Calculated properties

At the r2SCAN + SOC level, holes in the valence band of kotoite-type B2Mg3O6 shows a Seebeck coefficient at 600 K (doping 1e+18 per cm³) of 854 μV/K, a Seebeck coefficient at 600 K (doping 1e+19 per cm³) of 655 μV/K, a Seebeck coefficient at 600 K (doping 1e+20 per cm³) of 457 μV/K and a Seebeck coefficient at 600 K (doping 1e+21 per cm³) of 262 μV/K. At the DFT (r2SCAN) level, YIn3S6 [P21/m] shows an electronic permittivity of 7.58, an ionic permittivity of 12.5, a refractive index of 2.75, a birefringence of 0.124, a reflectance below the gap of 0.218 and an electronic polarisability of 35.7 Å³ per formula unit.